First-principles data

We ran r2SCAN on an O atom (bonded to 2 Ga and 1 Zn; 2.88 Å from the defect) at interstitial H (charge -1; as a hydroxyl; nearest metals In at 2.6 Å, Zn at 2.6 Å, Ga at 3.0 Å, Ga at 3.0 Å and Ga at 3.1 Å) in low-density amorphous InGaZnO$_{4}$ (5.24 g/cm³) (remark: not checked against measurements; a learned potential made the glass; metals trap two of the electrons, and in HSE06 such forms are almost never as stable as charge +1; without the cell's charged background, about 0.2 eV higher per unit of positive charge; with the core hole its sign may differ) and found that its initial-state ΔBE(O 1s) vs. the O mean in the defect-free film is 0.07 eV and its ΔE$_{B}$(O 1s, initial state) with respect to the same site in the defect-free cell is 0.05 eV.